{"formula": "the aqueous cleavage of the Si-C bond of Si(NH2)3-CH2SiH3 (a cluster model of SiCN) by OH⁻", "case": "3 further explicit waters, etchant at 1 mol/L, associative path", "xc": "ωB97M-V/SMD//B3LYP-D4", "remark": "this method missed its lab check", "relative Gibbs energy of the pre-reactive complex (25 °C, separated reactants as zero) [kJ mol⁻¹]": 27.3, "G(TS1) − G(separated reactants) for Si–O formation at 25 °C [kJ mol⁻¹]": 66.6, "free energy ΔG of the reaction intermediate referenced to infinitely separated reactants (adduct, 25 °C) [kJ mol⁻¹]": 51.9, "Gibbs energy at 25 °C of the second transition state, where the Si–C bond is cleaved and hydrogen is transferred, referenced to infinitely separated reactants [kJ mol⁻¹]": 104.7, "relative Gibbs energy of the post-reaction complex (25 °C, separated reactants as zero) [kJ mol⁻¹]": -77.7}